| Crystal | Symmetry | System | Theory | Remark | Result |
|---|---|---|---|---|---|
| the gas-phase reaction MoF6 + cyclo[NHSiH2NHSiH2] → Mo(cyclo[NSiH2NHSiH2])F5 + HF | - | second reactant: a molecular model of a silazane ring of two Si; surface modeled: silicon nitride | transition-state theory with Eckart tunneling on ωB97M-V//ωB97X-D3(BJ) | not checked against measurements; a structure keeps a stray imaginary mode | log₁₀ of the rate coefficient in cm³ molecule⁻¹ s⁻¹ at 100 °C in the high-pressure limit -23.4; log₁₀ of the rate coefficient in cm³ molecule⁻¹ s⁻¹ at 200 °C in the high-pressure limit -21.6; log₁₀ of the rate coefficient in cm³ molecule⁻¹ s⁻¹ at 300 °C in the high-pressure limit -20.3; log₁₀ of the rate coefficient in cm³ molecule⁻¹ s⁻¹ at 400 °C in the high-pressure limit -19.5 |
| W(CO)4(N2) → W(CO)3(N2) + CO (gas phase) | - | - | r2SCAN-D4//ωB97X-D3(BJ) | not checked against measurements | bond strength (BDE, 0 K) 2.05 eV |
| cubic tungsten mononitride (WN) | Pm-3m | Ti_i diffusion | PBEsol on r2SCAN geometries | not checked against measurements; a lower path may be missing | 3D migration barrier 6.40 eV; solution energy at the highest saddle point, relative to bulk Ti 3.58 eV |
| aqueous oxidation of the Si-Si bond of Si(SiH3)F2-SiH3 (a cluster model of silicon) by H2O2 with H3O⁺ | - | +3 explicit H2O, [preassociated etchant] = 1 M, stepwise oxidation | r2SCAN-D4/SMD//B3LYP-D4 | this method missed its lab check; in ωB97M-V/SMD it lies below a neighboring minimum, so is no barrier from that side | first transition-state free energy with respect to infinitely separated reactants (silicon–oxygen bond formation and hydrogen transfer, 25 °C) 35.5 kJ/mol |
| 4H-silicon carbide | - | oxygen–vacancy complex (O_C–V_C), 4H polytype, charge -1, spin 1/2, on the hexagonal site of C and the quasi-cubic site of C, about Cs symmetry, nucleus: C with 4 Si at 1.88 to 1.97 Å, 4.01 Å from the atom with the most spin, mean of 2 alike | r2SCAN on HSE06 geometries | - | net spin within the atom's Voronoi cell 0.037 electrons |
| dehydrated amorphous SiO2 with strained, exposed Si sites and 1.4 free OH/nm² | - | Br atom (in Br3Hf; bonded to Hf, and to Si of the surface) of reacted HfBr4 (split into Br3Hf (on O and Si) and Br (on Si)), adsorbate coverage of 0.69 per nm² | PBEsol ΔSCF on r2SCAN+rVV10 geometries | its lab check passed, but had no case like this; one small patch, and a learned potential made the glass; the surface is metastable, as it has a lower form; other products may be lower | E_B(Br 3d5/2) (adsorbate-free surface E_vac = 0, calibrated to one experimental line) 75.85 eV |
| rutile-type TiO2–HfO2 superlattice with (001) interfaces | - | 1 and 3 cation planes in turn, stress-free, space group Cmmm, the ideal rutile cell's axes a ≤ b | LDA | not checked against measurements | a-axis lattice constant 4.733 angstrom; length of lattice vector b 4.733 angstrom; unit cell parameter c 3.129 angstrom; formula unit volume V_fu 35.04 Å3 |
| cubic copper (Cu) | Fm-3m | W_Cu–Cl_Cu defect pair, 108-atom host supercell | RPBE on rescaled r2SCAN geometries | not checked against measurements; only an order of magnitude, with no vibrational entropy | log10 of the equilibrium association constant K = [XY]/([X][Y]) in dilute solution at 100 °C (pair and free-solute concentrations per host atom) 3.0; log10 of the equilibrium association constant K = [XY]/([X][Y]) in dilute solution at 400 °C (pair and free-solute concentrations per host atom) 2.3 |
| InGaZnO4 (amorphous, quench rate = 3 K/ps) | - | O atom (bonded to 1 In and 2 Ga; to 2 In and 2 Ga without the defect; 1.81 Å from the defect) at interstitial H (charge +1; as a hydroxyl; nearest metals Ga at 2.5 Å, Ga at 2.5 Å, In at 2.7 Å, In at 2.7 Å and In at 3.0 Å) | r2SCAN | not checked against measurements; a learned potential made the glass; without the cell's charged background, about 0.2 eV higher per unit of positive charge; with the core hole its sign may differ | O 1s BE shift (initial state only) vs. mean O BE of the defect-free film 0.27 eV; initial-state O 1s core-level binding energy shift relative to the same atom in the defect-free structure 0.05 eV |
| interstitial In solute atom in organically modified silicate glass (SiCOH) with two methyl groups to every three Si | - | charge state 0, averaged over the lowest-energy site in each cell | r2SCAN | this method missed its lab check; the glass is a bond-switching model | minimum interatomic distance to In 2.94 angstrom |
| amorphous gallium zinc oxide with an atomic Ga:Zn ratio of 1:5 | - | Zn atom (neighbours O at 1.93, 1.99, 2.02 and 2.05 Å; nearest metal Zn at 2.96 Å; 2.33 Å from the defect) at interstitial H (charge +1; as a hydroxyl; nearest metals Zn at 2.3 Å, Zn at 2.4 Å, Zn at 2.5 Å, Zn at 2.7 Å and Zn at 2.7 Å) | LAK on r2SCAN geometries | such values missed their lab check; a learned potential made the glass; includes a lasting rearrangement of the glass | ⁶⁷Zn quadrupole coupling constant (C_Q) 33.3 MHz; asymmetry parameter of the nuclear quadrupole interaction 0.29 |
| N-Ga2Al dangling bond near the polar Al0.25Ga0.75N/Si3N4 interfaces | - | 1.0 Å into the Al0.25Ga0.75N from interface 2, the N face, (000-1), of Al0.25Ga0.75N against Si3N4, total charge 0, reaction: N-H + H′2 → N-H′ + HH′ | r2SCAN | one path at one site in one model; an end point may not be fully relaxed; the path dips below its end; more than one step, with one saddle converged; not checked against measurements | activation energy of the reverse reaction 1.57 eV |
| fluorine-on-oxygen substitutional defect in amorphous indium-gallium-zinc oxide (In:Ga:Zn molar ratio of 3:1:2) | - | O site with bonds to Zn (1.93, 1.94 Å) and In (2.05 Å) before defect formation, ε_F at the CBM, μ = ½E(F2) and ½E(O2) | HSE06 | a learned potential made the glass; not checked against measurements; one site in one model | defect formation energy, q = +1 -1.05 eV |
| decomposition of surface-bound SiBr3N(CH3)2 to surface-bound N(CH3)2 and SiBr3 on silicon-terminated TaSi2(10-12) | - | - | harmonic transition-state theory on RPBE//rev-vdW-DF2 | the reactant is unbound in this method, so this means little | lg(k_fwd/s⁻¹) at 200 °C -0.5; lg(k_fwd/s⁻¹) at 300 °C 1.8; lg(k_fwd/s⁻¹) at 400 °C 3.5 |
| the reaction CH3CH* → CH3C* + H* on Mo(321) | - | - | rev-vdW-DF2 | this method missed its lab check | forward barrier E_a,fwd, referenced to the adsorbed reactant 0.27 eV |
| a-In-Ga-O (In:Ga = 1:5) containing an H_i defect | - | per-site values, averaged | DD-PBE0 + transition-state theory with r2SCAN prefactors | a learned potential made the glass; not checked against measurements; a larger cell would probably lower r2SCAN's barrier at some sites | log₁₀ Γ (Γ in s⁻¹), minimum-barrier hop from metal-bonded H to hydroxyl, charge -1, T = 100 °C -2.9; log₁₀ Γ (Γ in s⁻¹), minimum-barrier hop from metal-bonded H to hydroxyl, charge -1, T = 250 °C 1.8; log₁₀ Γ (Γ in s⁻¹), minimum-barrier hop from metal-bonded H to hydroxyl, charge -1, T = 400 °C 4.4 |
| gaseous AlH(OMe)2 | - | name: hydridodimethoxoaluminium | ωB97M-V//ωB97X-D3(BJ) | - | O 2p AO contribution to the ionized MO (vertical ionization) 76 %; H 1s AO contribution to the ionized MO (vertical ionization) 15 %; C 2p AO contribution to the ionized MO (vertical ionization) 7 %; rms radius of the orbital vacated by ionization without geometry relaxation 2.1 angstrom |
| OH-terminated amorphous Ta2O5 (4.7 OH nm⁻²) | - | reaction OH* + AcOH → OAc* + H2O (AcOH = acetic acid), cell footprint 1.27 nm² | optB88-vdW//r2SCAN+rVV10 | r2SCAN+rVV10 missed its lab check on barriers; an approximate top, which may be no true saddle; one patch of a glass that a learned potential made; the slab has a lower form | surface reaction barrier starting from the adsorbed state 0.37 eV; ΔE_TS (vs. separated reactants) -1.22 eV |
| the reaction MoO2Br2* + SiCl3* → MoO2Br* + SiBrCl3* on Si-terminated hexagonal MoSi2(10-11) | - | - | rev-vdW-DF2 | this method missed its lab check; the surface itself rearranges; a lower path, on which other bonds change too, may exist; further bonds break past the saddle | E_a relative to separately adsorbed reactants 0.99 eV |
| gaseous InCp | - | - | ωB97M-V//PBE0-D3(BJ) | - | ground-spin-state multiplicity 1 |
| coincidence interface of Al-terminated θ-CuAl2(001) with Ti(0001) | - | near-coincidence match 3:15, rotated through 15°, Ti layer strained in plane by 0.1% and -3.6% | r2SCAN+rVV10 | not checked against measurements; an idealized interface; the partner is strained, as a thick film wouldn't be; the partner has distorted; the interface was relaxed in a higher electronic state; its electronic or magnetic state is unsure | W_sep for cleavage within the CuAl2, interfacial CuAl2 layer left on the interface 2.56 J/m2 |
| the gas-phase dissociation WOCl4(OH2) → WCl4(OH2) + O | - | - | B2GP-PLYP-D3(BJ)//ωB97X-D3(BJ) | not checked against measurements | bond strength (BDE, 0 K) 6.32 eV |
| an isolated pair of neutral S and Ar atoms | - | lowest electronic state found, relative to the separate atoms | scalar-relativistic ωB97M-V | not checked against measurements | interaction potential at an internuclear distance of 1 Å 82.42 eV; interaction potential at an internuclear distance of 1.1 Å 52.27 eV; interaction potential at an internuclear distance of 1.2 Å 33.07 eV; interaction potential at an internuclear distance of 1.3 Å 20.95 eV; interaction potential at an internuclear distance of 1.4 Å 13.34 eV; interaction potential at an internuclear distance of 1.5 Å 8.553 eV |
| polar Pca2₁ phase of Hf0.75Zr0.25O2 with 3.12 cat.% Ba and compensating vacancies on 1.56% of O sites | - | zero stress, one Hf23Zr8BaO63 special quasirandom structure (SQS) | PBEsol | not checked against measurements | K_VRH 201 GPa; shear modulus (Voigt–Reuss–Hill average) 103 GPa |
| OH-terminated amorphous HfO2 (6.7 OH nm⁻²) | - | reaction BuPO3H2 → O2P(OH)Bu* + H* (by O-H scission; BuPO3H2 = butylphosphonic acid), cell footprint 1.19 nm² | r2SCAN+rVV10 | one patch of a glass that a learned potential made | atoms-in-molecules (AIM) charge of the reacting Hf atom at the transition state 2.75 e; atoms-in-molecules (AIM) charge of the reacting H atom at the transition state 0.67 e |
| F atom loss from gaseous CHF2CHF to form CHF2CH | - | parent molecule: 1,2,2-trifluoroethyl radical | PBE0-D3(BJ)//ωB97X-D3(BJ) | not checked against measurements | bond strength (BDE, 0 K) 5.15 eV |
| reaction AlCpI2* → AlCpI* + I* on Al-terminated θ-CuAl2(001) | - | - | r2SCAN+rVV10//rev-vdW-DF2 | the same calculation in rev-vdW-DF2 missed its lab check | E_TS relative to the gas-phase reactant -1.86 eV |
| missing O atom near the interface of amorphous Al2O3 with amorphous InGaZnO4 | - | 5.1 Å from interface 1 on the amorphous Al2O3 side | r2SCAN | one site in one model; one charge is only metastable; a nearby site is lower; a lower state of another sort isn't counted; a lower structure may be missing; the same calculation in HSE06 missed its lab check | ε(+2/+1) − E_VBM, a-InGaZnO4 2.64 eV; ε(+2/0) − E_VBM, a-InGaZnO4 2.57 eV |
| gas-phase reaction HfCp2Cl2 + cyclo[NHSiH2NHSiH2] → Hf(cyclo[NSiH2NHSiH2])Cp2Cl + HCl | - | second reactant: a molecular model of a silazane ring of two Si; surface modeled: silicon nitride | PBE0-D3(BJ)//ωB97X-D3(BJ) | not checked against measurements; the saddle lies below the separated products; a structure keeps a stray imaginary mode | 298 K activation enthalpy for the singlet channel measured from the separated-reactant asymptote 20.5 kJ/mol |
| OH-terminated amorphous Al2O3 (7.2 OH nm⁻²) | - | benzotriazole adsorbed, cell footprint 1.11 nm² | transition-state theory on ωB97M-V//r2SCAN+rVV10 | not checked against measurements; includes a surface proton's move; one patch of a glass that a learned potential made; the slab has a lower form | Arrhenius activation energy E_a,des for desorption of the intact molecule, T = 250 °C 1.41 eV; base-10 logarithm of the rate constant for desorption of the intact molecule in s⁻¹ at 150 °C 1.6; base-10 logarithm of the rate constant for desorption of the intact molecule in s⁻¹ at 250 °C 4.8; base-10 logarithm of the rate constant for desorption of the intact molecule in s⁻¹ at 350 °C 7.0; base-10 logarithm of the rate constant for desorption of the intact molecule in s⁻¹ at 450 °C 8.6 |
| orthorhombic Sr2Pd2Al | Fdd2 | geometry optimized at the r²SCAN level, axis convention c < a < b | r2SCAN | - | ρ₀λ product along a (constant mean free path approximation) 34.6 ×10⁻¹⁶ Ω m²; ρ₀λ product along b (constant mean free path approximation) 21.8 ×10⁻¹⁶ Ω m²; ρ₀λ product along c (constant mean free path approximation) 41.1 ×10⁻¹⁶ Ω m²; ρλ (constant λ, from direction-averaged σ) 30.3 ×10⁻¹⁶ Ω m² |
| gas-phase protolysis Rh(acac)(cod) + HCl → Rh(cod)Cl + Hacac | - | Hacac: acetylacetone (enol), acac: acetylacetonate, cod: 1,5-cyclooctadiene | ωB97M-V//ωB97X-D3(BJ) | - | quantum tunnelling correction factor at 100 °C from the Eckart model for the highest transition state 1; quantum tunnelling correction factor at 200 °C from the Eckart model for the highest transition state 1; quantum tunnelling correction factor at 300 °C from the Eckart model for the highest transition state 1; quantum tunnelling correction factor at 400 °C from the Eckart model for the highest transition state 1 |